{"compound": "orthorhombic Pd1 Ti5", "space_group": "Cmmm", "system": "Ti-site W (site 3 of 3), 5% W", "method": "hybrid DFT (HSE06)", "density of states within about 0.4 eV of the Fermi level [states/eV per atom]": 0.750}
{"compound": "rhombohedral C1 S1 V2", "space_group": "R-3m", "system": "(11-20) slab, 4.6 Å film", "method": "PBEsol+DMFT", "largest lasting moment of a d shell in the paramagnet [μB]": 0.329, "largest instantaneous moment of a d shell [μB]": 1.865, "mass enhancement of the quasiparticles": 1.353}